Computed values

CdRbCsSiSe4 in C2/c / r2SCAN+rVV10 / formation energy from the elements -1.06 eV atom⁻¹
CaCrP2O7 in Cc / r2SCAN+U / formation energy from the elements -2.69 eV atom⁻¹
SnGaCsS4 in P2/c / HSE06 hybrid DFT / computed E_g^dir 2.69 eV / computed E_g (with SOC) 2.41 eV; vs lab value: SnGaCsS4 (β, cubic, Pa-3): band gap = 2.75 eV, band gap = 2.92 eV
ordered PbHf0.75Ti0.25O3 in Pc / DD-r2SCANH with spin-orbit coupling / computed band gap 3.92 eV